| crystal | symmetry | case | method | remark | isotropic ²⁵Mg hyperfine coupling a [MHz] | axial ²⁵Mg hyperfine coupling b (A∥ = a + 2b) [MHz] |
|---|---|---|---|---|---|---|
| MgO | Fm-3m | Ga on Mg's site next to Sc on Mg's site, charge +1, spin 1/2, about C2v symmetry, nucleus: Mg with 6 O at 2.02 to 2.15 Å, 4.38 Å from the atom with the most spin, mean of 2 alike | HSE06 hybrid DFT | this charge is never the stable one; the isotropic part lacks core polarization | -6.92 | -0.37 |